First-principles data

r²SCAN+U run on Sr3CeFe2O9 (P-3m1) (remark: metallic, and in good metals electrons carry most of the heat) finished: B/G ratio = 1.91, longitudinal elastic wave velocity (vl) = 6.44 km s⁻¹, transverse sound velocity = 3.58 km s⁻¹, average speed of sound = 3.99 km s⁻¹, T_Debye = 503 K, minimum lattice thermal conductivity κ_min = 1.4 W/m·K
r²SCAN run on ScHf4Zn5 (P4/mmm) (remark: metallic, and in good metals electrons carry most of the heat) finished: B/G ratio = 2.20, longitudinal elastic wave velocity (vl) = 4.27 km s⁻¹, transverse sound velocity = 2.27 km s⁻¹, average speed of sound = 2.54 km s⁻¹, T_Debye = 289 K, minimum lattice thermal conductivity κ_min = 0.72 W/m·K
r²SCAN run on SrAgF4 (C2/m) finished: B/G ratio = 1.99, longitudinal elastic wave velocity (vl) = 4.19 km s⁻¹, transverse sound velocity = 2.30 km s⁻¹, average speed of sound = 2.56 km s⁻¹, T_Debye = 306 K, minimum lattice thermal conductivity κ_min = 0.79 W/m·K
r²SCAN run on Y3Ni2Ga9 (Immm) (remark: metallic, and in good metals electrons carry most of the heat) finished: B/G ratio = 1.47, longitudinal elastic wave velocity (vl) = 5.10 km s⁻¹, transverse sound velocity = 3.05 km s⁻¹, average speed of sound = 3.37 km s⁻¹, T_Debye = 387 K, minimum lattice thermal conductivity κ_min = 0.93 W/m·K
r²SCAN run on LuPdSn (P-62m) (remark: metallic, and in good metals electrons carry most of the heat) finished: B/G ratio = 3.79, longitudinal elastic wave velocity (vl) = 3.65 km s⁻¹, transverse sound velocity = 1.61 km s⁻¹, average speed of sound = 1.82 km s⁻¹, T_Debye = 197 K, minimum lattice thermal conductivity κ_min = 0.51 W/m·K
r²SCAN+U run on tavorite LiCo(SO4)F finished: B/G ratio = 2.13, longitudinal elastic wave velocity (vl) = 5.66 km s⁻¹, transverse sound velocity = 3.04 km s⁻¹, average speed of sound = 3.40 km s⁻¹, T_Debye = 453 K, minimum lattice thermal conductivity κ_min = 1.3 W/m·K
r²SCAN run on hafnon (HfSiO4) finished: B/G ratio = 2.08, longitudinal elastic wave velocity (vl) = 7.49 km s⁻¹, transverse sound velocity = 4.06 km s⁻¹, average speed of sound = 4.53 km s⁻¹, T_Debye = 610 K, minimum lattice thermal conductivity κ_min = 1.8 W/m·K
r²SCAN run on Fe2GaSi (P4/mmm) (remark: metallic, and in good metals electrons carry most of the heat) finished: B/G ratio = 1.90, longitudinal elastic wave velocity (vl) = 7.08 km s⁻¹, transverse sound velocity = 3.93 km s⁻¹, average speed of sound = 4.38 km s⁻¹, T_Debye = 589 K, minimum lattice thermal conductivity κ_min = 1.7 W/m·K
r²SCAN run on Cu4Au (I4/m) (remark: metallic, and in good metals electrons carry most of the heat) finished: B/G ratio = 3.69, longitudinal elastic wave velocity (vl) = 4.32 km s⁻¹, transverse sound velocity = 1.93 km s⁻¹, average speed of sound = 2.17 km s⁻¹, T_Debye = 277 K, minimum lattice thermal conductivity κ_min = 0.83 W/m·K
r²SCAN+rVV10 run on K2Se5 (P2_12_12_1) finished: B/G ratio = 2.05, longitudinal elastic wave velocity (vl) = 2.75 km s⁻¹, transverse sound velocity = 1.50 km s⁻¹, average speed of sound = 1.67 km s⁻¹, T_Debye = 162 K, minimum lattice thermal conductivity κ_min = 0.34 W/m·K
r²SCAN run on Ni8Zn (I4/mmm) (remark: metallic, and in good metals electrons carry most of the heat) finished: B/G ratio = 2.17, longitudinal elastic wave velocity (vl) = 6.03 km s⁻¹, transverse sound velocity = 3.22 km s⁻¹, average speed of sound = 3.60 km s⁻¹, T_Debye = 486 K, minimum lattice thermal conductivity κ_min = 1.4 W/m·K
r²SCAN run on Y3AlS6 (Cmc2_1) finished: B/G ratio = 2.14, longitudinal elastic wave velocity (vl) = 5.67 km s⁻¹, transverse sound velocity = 3.04 km s⁻¹, average speed of sound = 3.40 km s⁻¹, T_Debye = 356 K, minimum lattice thermal conductivity κ_min = 0.81 W/m·K